Simulation summary

[DD-r2SCANH] cubic titanium(IV) pyrophosphate (TiP2O7) (Pa-3, No. 205): excess of the least direct gap over the band gap by DD-r2SCANH = 0.05 eV
[DD-r2SCANH with spin-orbit coupling] CaYCuBr6 (C2): excess of the least direct gap over the band gap by DD-r2SCANH = 0.12 eV